Simulation summary

Within r²SCAN+rVV10, silver tetrachlorogallate (AgGaCl4) [P-42c, #112] is found to have a volume of 27.5 Å³ per atom. Within HSE06 hybrid DFT, C8H12B2N4O5 [P2_12_12, #18] is found to have a calculated least direct gap of 4.91 eV and a calculated band gap with spin-orbit coupling of 4.84 eV.